First-principles data

formula & symmetry & case & method & result \\
\hline
Cu2FeRhO4 & P2/m & - & r2SCAN+U & calculated band gap E$_g$ 1.03 eV \\
AlCrP$_2$O$_2$N$_4$ & P$\bar{1}$, triclinic & - & r2SCAN meta-GGA & volume per atom 9.1 Å3/atom \\
Sn3As2 & R-3m & - & G0W0 from r2SCAN & G0W0 electron lifetime at 2 eV 11.7 fs; G0W0 electron inelastic mean free path at 2 eV 16.6 nm; G0W0 electron inelastic mean free path at 5 eV 2.7 nm; quasihole lifetime at 2 eV from one-shot GW 11.2 fs; hot-hole inelastic mean free path λ$_h$ at 2 eV from one-shot GW 9.4 nm \\
Cu$_9$Cd$_3$SnSb$_3$S$_{13}$ & R3c, rhombohedral & - & HSE06 hybrid DFT & volume per atom 20.9 Å3/atom \\
MgZnO$_2$ & P$\bar{6}$m2, hexagonal & - & r2SCAN meta-GGA & ΔE vs. competing phases 59 meV per atom \\
MnFeTi$_2$O$_6$ & R3, rhombohedral & wavelength: 193 & HSE06 with independent particles & absorption coefficient α at λ = 193 nm from the HSE06 band structure 63.46 per μm; ε$_∞$ (HSE06-IPA) 4.98 \\
Mg$_2$AsI$_6$Br & P$\bar{3}$, trigonal & - & HSE06 hybrid DFT & calculated min. direct gap 3.32 eV; calculated fundamental gap including spin–orbit effects 3.09 eV; theoretical density 3.61 g/cm³; ΔE vs. competing phases 9 meV per atom \\
Hf5Ir3B & P63/mcm & (21-31) surface & DFT (PBEsol) & specific surface energy 2.13 J/m2 \\
W$_7$N(123) slab & I4/m, tetragonal & - & r2SCAN meta-GGA & electron work function 4.94 eV \\
Li$_3$Ti$_4$Pd$_2$Pt$_2$In$_3$Sn & Cm, monoclinic & - & HSE06 hybrid DFT & calculated min. direct gap 1.04 eV \\
AsTe$_2$ & P2$_1$/c, monoclinic & - & r2SCAN+rVV10 & magnetization M 0.00 μB per atom \\
TaBO4 & I41/amd & temperature: 300 & r2SCAN meta-GGA & largest eigenvalue of κ$_{lat}$ (r2SCAN, phonon BTE, T = 300 K) 52.12 W/mK; direction-averaged phonon thermal conductivity of the isotopically pure crystal at 300 K from the Boltzmann transport equation with r2SCAN 46.36 W/mK; proportion of heat-carrying phonon scattering due to four-phonon interactions in an r2SCAN BTE calculation at 300 K 2.1 %; Λ$_{50}$ at 300 K (phonon BTE, r2SCAN) 186.8 nm; r2SCAN-BTE κ$_l$ ∥ a at 300 K 43.24 W/mK; r2SCAN lattice thermal conductivity κ$_L$ in the b direction at 300 K from the phonon Boltzmann equation 43.24 W/mK \\